First-principles data

compound, space group, system, functional, isotropic ¹¹B hyperfine coupling a [MHz], axial ¹¹B hyperfine coupling b (A∥ = a + 2b) [MHz], quadrupole coupling eQVzz/h of ¹¹B [MHz], net spin on the atom (in its Voronoi cell) [electrons]
h-BN, P63/mmc, "C on N's site next to a vacancy of N, at the measured lattice, charge +1, spin 1/2, about Cs symmetry, nucleus: B with 2 N at 1.40 to 1.41 Å, 2.85 Å from the atom with the most spin", DD-PBE0 on HSE06 geometries, -3.51, 0.62, -4.06, -0.002